DFT (r2SCAN) predicts that the (110) surface of PdPtHfMg [F-43m] (9.1-Å-thick slab) has a work function Φ of 4.09 eV.
DFT-PBEsol gives a neutral Nb-on-Mo antisite defect (8-fold site) in AlMo4Nb5 [P4/mmm] (supercell of 40 atoms) an average DOS within approximately ±0.4 eV of the Fermi level of 0.699 states/eV per atom.
SCAN+rVV10 gives an ultrathin sheet of Bi2Sb4STe8 [Cm] (2-layer stack) a calculated electronic band gap of 0.45 eV.
hybrid DFT (HSE06) gives substitutional Pt on the Pd site in GaPdLa [P-6m2] (5.56% Pt doping) an average DOS within approximately ±0.4 eV of the Fermi level of 0.622 states/eV per atom.
MACE-MPA-0 (machine-learned potential) predicts that the (111) surface of Co3Pd [Pm-3m] (4.1 Å film) has a surface energy of 1.77 J m-2.
r2SCAN+rVV10 predicts that a neutral vacancy on the Pd sublattice in PdPt4MnAs [P4/mmm] (supercell of 28 atoms) has an average DOS within approximately ±0.4 eV of the Fermi level of 0.360 states/eV per atom, a spin polarization near EF of 23.23 %, a net magnetic moment of the simulation cell (spin only) of 18.45 μ_B and a largest local spin magnetic moment μ_spin of 4.252 μ_B.
DFT (r2SCAN) predicts that the (11-20) surface of ordered CdS0.6Te0.4 [R3m] (8.6-Å-thick slab) has a surface energy of 0.28 J m-2.
rMS-RPBEl predicts that MoHfGe [Pnma] has an average DOS within approximately ±0.4 eV of the Fermi level of 0.440 states/eV per atom.